[r2SCAN] wurtzite-derived Mg2SbN3: enthalpy of formation = -0.53 eV atom⁻¹